| Crystal | Space group | Functional | V/N [Å3/atom] |
|---|---|---|---|
| C7H12N2Cl2 | C2/m | r²SCAN+D4 | 10.2 |